Task: estimate the r2SCAN+rVV10 result for trigonal ZnCdLiTe3 (0001) (space group P-3m1).
Answer: specific surface energy 0.26 J m-2

Q: What does r²SCAN give for rhombohedral HfMgO3 (01-12) (space group R3c) (remark: may be polar)?
A: The specific surface energy is 1.95 J m-2.

Task: estimate the r²SCAN result for orthorhombic VMg2B5 (151) (space group Cmcm).
Answer: specific surface energy 2.02 J m-2

Q: What does r²SCAN give for tetragonal ZnBa4O (110) (space group P4/nmm)?
A: The specific surface energy is 0.29 J m-2.

Q: What does r²SCAN give for rhombohedral Zn3Ge5Re4O6N10 (10-11) (space group R3m) (remark: may be polar)?
A: The specific surface energy is 1.80 J m-2.

Task: estimate the r²SCAN result for monoclinic NiMg4Cu4O9 (60-1) (space group Cm).
Answer: specific surface energy 0.97 J m-2

Q: What does r²SCAN give for the (11-22) surface of ScNb3Mo2N6 (space group P-6)?
A: The specific surface energy is 2.82 J m-2.

Task: estimate the r²SCAN result for monoclinic MoHfO5 (11-1) (space group C2/c).
Answer: specific surface energy 0.65 J m-2

Q: What does r2SCAN+rVV10 give for the (0001) surface of (CS2)(S12) (space group R-3m)?
A: The specific surface energy is 0.14 J m-2.

Task: estimate the r²SCAN result for tetragonal Sc3AsS3 (120) (space group P41).
Answer: specific surface energy 0.70 J m-2

Task: estimate the r2SCAN+U result for the (110) surface of Mg3NiV4P16O48 (space group P2) (remark: may be polar).
Answer: specific surface energy 0.87 J m-2

Q: What does r2SCAN+rVV10 give for the (10-2) surface of MgZn2SnPN5 (space group P21)?
A: The specific surface energy is 1.70 J m-2.

Task: estimate the r²SCAN result for the (001) surface of Mg7PtV16O48 (space group P-1).
Answer: specific surface energy 0.73 J m-2

Task: estimate the r²SCAN result for tetragonal Bi2RhNiY2 (113) (space group P-4m2) (no spin).
Answer: specific surface energy 1.16 J m-2

Q: What does r2SCAN+D4 give for orthorhombic Pa3GeSe2 (130) (space group Immm)?
A: The specific surface energy is 1.14 J m-2.

Q: What does r²SCAN give for orthorhombic GaSr5O2 (021) (space group Cmmm)?
A: The specific surface energy is 0.50 J m-2.

Task: estimate the r2SCAN+rVV10 result for the (0001) surface of TlDyS2 (space group R-3m) (another cut) (remark: may be polar).
Answer: specific surface energy 0.94 J m-2

Task: estimate the r2SCAN+rVV10 result for the (010) surface of Rb5SnO3 (space group C2/m).
Answer: specific surface energy 0.19 J m-2

Task: estimate the r²SCAN result for tetragonal Ta4ScGe3 (101) (space group I4/mcm).
Answer: specific surface energy 2.03 J m-2

Task: estimate the r2SCAN+rVV10 result for tetragonal SnCd6Se4S4 (102) (space group P-42m).
Answer: specific surface energy 0.63 J m-2

Task: estimate the r²SCAN result for cubic Al8Ni4Fe3 (110) (space group Pm-3m).
Answer: specific surface energy 1.93 J m-2

Task: estimate the r²SCAN result for hexagonal Mg3BaSb3 (11-22) (space group P63/mmc).
Answer: specific surface energy 0.34 J m-2

Q: What does r²SCAN give for orthorhombic Ga15V48BC16 (113) (space group Fmm2)?
A: The specific surface energy is 2.70 J m-2.

Q: What does r²SCAN give for orthorhombic Cu5NiCa6As6 (231) (space group Amm2) (no spin)?
A: The specific surface energy is 0.84 J m-2.